optB88-vdW//rev-vdW-DF2 gives MoO2(a) → MoO(a) + O(a) on the Mo(110) surface with a preadsorbed oxygen density of 10.7 atoms/nm² (periodic surface cell of 1.12 square nanometres) (remark: the same calculation in rev-vdW-DF2 missed its lab check on clean surfaces' barriers; the layer has a lower arrangement that the search missed; the barrier may be too high, as the path starts above the reactants' lowest state; the saddle has no imaginary mode on a rigid slab; the layer rearranges into a higher form than its reference, and a lower one may exist; the barrier may be too low, as DFT didn't follow the whole path; the clean surface's value is doubtful) a TS energy shift, covered minus clean surface, gas-referenced of 2.89 eV.